Simulation summary

r²SCAN predicts that the Σ3 (112)[11̄0] symmetric tilt CSL boundary in CsCl-type RhAl with Rh substituted by Mn (substitutional at the most open Rh site, one solute per 0.87 nm²) (remark: not checked against measurements) has a segregation energy from a substitutional site in bulk RhAl (negative if bound) of -0.17 eV.